| compound | symmetry | case | theory | remark | E_form [eV] |
|---|---|---|---|---|---|
| TiSn2PtSe8 | No. 1 | neutral selenium interstitial, 24-atom cell, from the pure elements | optB88-vdW | doubtful: it includes the strain energy of another functional's geometry | 1.3 |
| Hf6Ir5Rh | No. 2 | neutral iridium vacancy (next to 7 Hf and 4 Ir), 24-atom cell, from the pure elements | MS-B86bl | doubtful: it includes the strain energy of another functional's geometry | 2.4 |